Computed values

Q: What does RPBE give for interstitial F at the coincidence interface of tetragonal MoSi2(110) with bcc Ta(110) (one solute atom per 1.06 nm², matched at 3:7 surface cells, rotated by 24.7°, Ta strained by 1.4% and -3.1%) (remark: not checked against measurements; an idealized interface, with no sites tried inside the Ta)?
A: The segregation energy from an interstitial site in bulk MoSi2 (negative if bound) (most stable site) is -3.68 eV.